Simulation summary

single Al adatom on hydroxylated α-Al2O3(0001), with 15.3 bridging OH per nm², no reaction with the surface
functional: rev-vdW-DF2
remark: the same calculation in r2SCAN+rVV10 missed its lab check
atomic binding energy to the surface, referenced to the atom in vacuum (positive if bound): 1.23 eV

Ta monomer on Mo(110), no reaction with the surface
functional: DFT-PBEsol
remark: the same calculation in r2SCAN+rVV10 missed its lab check
atomic binding energy to the surface, referenced to the atom in vacuum (positive if bound): 7.71 eV

isolated Pt adatom on clean β-Si$_3$N$_4$(0001), no reaction with the surface
functional: HSE06+D3(BJ)//r2SCAN+rVV10
remark: the same calculation in r2SCAN+rVV10 missed its lab check; the surface is metastable, as it has a lower form
atomic binding energy to the surface, referenced to the atom in vacuum (positive if bound): 5.28 eV

a single Rh adatom on bare WC(0001), ending in W, unreacted with the surface
functional: r2SCAN+rVV10
remark: this method missed its lab check
atomic binding energy to the surface, referenced to the atom in vacuum (positive if bound): 5.87 eV

a single Sn adatom on Ru(0001), unreacted with the surface
functional: r2SCAN+rVV10
remark: this method missed its lab check
atomic binding energy to the surface, referenced to the atom in vacuum (positive if bound): 4.70 eV

Ti monomer on bare TiN(100), no reaction with the surface
functional: r2SCAN+rVV10
remark: this method missed its lab check
atomic binding energy to the surface, referenced to the atom in vacuum (positive if bound): 2.71 eV

a single Ag adatom on bare monoclinic HfO2(-111), unreacted with the surface
functional: DFT-PBEsol
remark: the same calculation in r2SCAN+rVV10 missed its lab check
atomic binding energy to the surface, referenced to the atom in vacuum (positive if bound): 0.77 eV

a single Co adatom on monolayer MoSe2, unreacted with the surface
functional: r2SCAN+rVV10
remark: this method missed its lab check
atomic binding energy to the surface, referenced to the atom in vacuum (positive if bound): 1.99 eV